{"compound": "P3̅m1 HfS2 with Nb at 3.1×10²⁰ cm⁻³ on 2.08% of Hf sites", "system": "bulk layered crystal, periodic array of neutral dopants, at the undoped r2SCAN+rVV10 lattice, site symmetry 2/m, no spin-orbit coupling", "method": "r2SCAN on r2SCAN+rVV10 geometries", "remark": "not checked against measurements; another form is close in energy, and other methods may prefer it", "minority-channel Nb d-level centroid in the conduction band, E − E_VBM [eV]": 1.45, "bottom of the minority-spin Nb d level in the conduction band above the valence band edge [eV]": 1.28, "upper band edge of the Nb d level (minority spin) in the CB above the VB edge [eV]": 1.53, "fractional occupation of the conduction-band Nb d level in the minority spin channel [%]": 0.0, "Nb weight of the minority-spin Nb d level in the CB [%]": 40}